Computed values

LAK with a full core hole on r2SCAN geometries gives an O atom (neighbours Ga at 1.87 Å (which has 5 O), Ga at 1.92 Å (4 O), In at 2.33 Å (6 O), In at 2.45 Å (6 O); 1.84 Å from the defect) at an O vacancy (charge +2; the missing O was bonded to 3 In and 1 Ga; nearest metals In at 2.1 Å, Ga at 2.4 Å, In at 2.5 Å, In at 2.7 Å and Ga at 3.3 Å) in amorphous In-Ga oxide (In:Ga = 3:1) (remark: such values missed their lab check; a learned potential made the glass) a shift of the onset of the O K-edge absorption (relative to the same atom without the defect) of -0.15 eV and a shift of the centroid of the O K-edge absorption (relative to the same atom without the defect) of -0.19 eV.
ωB97M-V/SMD//B3LYP-D4 gives the aqueous cleavage of the Zr-N bond of ZrF3-NHZr(OH)3 (a cluster model of the oxidised surface of a nitride of Zr) by F⁻ (3 further explicit waters, etchant at 1 mol/L, a path on which the metal first binds the new group) (remark: this method missed its lab check; the metal has fewer neighbors than in many solids, so may react far more easily than its film; the metal may hold too few waters; ωB97M-V's barriers on metals are below measured ones; forms with a further bridge, which can be much lower, were left out) a gas-phase electronic part of the Gibbs energy barrier at 25 °C of 111.3 kJ/mol, a continuum solvation part of the Gibbs energy barrier at 25 °C of -38.0 kJ/mol, a zero-point part of the Gibbs energy barrier at 25 °C of 0.9 kJ/mol, a thermal enthalpy part of the Gibbs energy barrier at 25 °C of -2.2 kJ/mol and an entropic (-TΔS) part of the Gibbs energy barrier at 25 °C of 4.6 kJ/mol.
rev-vdW-DF2 gives the band of the up-and-down vibration of H bonded to three Ir (mixed with the in-plane vibration of H bonded to three Ir; 2 modes per cell) at the reacting site after the step SiH3* → SiH2* + H* (earlier: SiH4 dissociates at its bond to H) on clean Ir(111) (simulation cell of 1.0 nm²) (remark: not checked against measurements; one H had left the Si atom beforehand, which the equation doesn't show; the product may have lower forms) an infrared intensity (per cell, field normal to the surface) of 1.0 km/mol.
PBE0-D3(BJ)/SMD//B3LYP-D4 gives the aqueous reaction S(O)2(OH)(OOH) + GeH(GeH3)3 → H2SO4 + GeH(GeH3)2(OGeH3) (undissociated molecules at 1 mol/L in pure water, no explicit solvent) (remark: checked against only a few measurements) a Gibbs energy of reaction at 25 °C of -341.2 kJ/mol.
rev-vdW-DF2 predicts that the band of the O-H stretch of hydrogen-bonded OH bonded to Ga and In (the lower in wavenumber of 2 such; one mode per cell) at the reacting site before the step O-SiH2(NEt2)* + H2O → O-SiH2(OH)* + HNEt2 (earlier: SiH2(NEt2)2 binds at O-H and loses NEt2 as HNEt2) on a-InGaZnO4 terminated by OH at an areal density of 6.9 nm⁻² (simulation cell of 1.2 nm²) (remark: such values missed their lab check in r2SCAN+rVV10; one small patch, and a learned potential made the glass) has a harmonic wavenumber of 3100 cm-1.
ωB97X-D3(BJ) gives the ligand-exchange pathway from NiCl2 + Al(C2H5)3 to Ni(C2H5)Cl + Al(C2H5)2Cl in the gas phase a reaction entropy at 298 K and 1 bar of -1.2 J/(mol K) and a zero-point contribution to the reaction enthalpy of 2.3 kJ/mol.
harmonic transition-state theory on optB88-vdW//rev-vdW-DF2 predicts that the reaction Al(hfac)(CH3)2* → Al(hfac)(CH3)* + CH3* on Rh(111) (hfac: hexafluoroacetylacetonate) (remark: the same calculation in rev-vdW-DF2 missed its lab check on barriers) has a log10 of the backward rate constant in s⁻¹ (300 °C, per site at unit coverages) of 8.4.
RPBE//r2SCAN+rVV10 predicts that C54-TiSi2(001), restructured from the clean surface, after adsorbing 5.1 I per nm² (cell area 1.57 nm²) (remark: a rebuilt layer, which a real surface needn't reach) has a work function of 5.12 eV and a change in work function from the unmodified surface of 0.82 eV.